Calculated properties

1. Co4 Ta1 Zr1 (#216): BEEF-vdW total magnetic moment per atom 0.27 μB per atom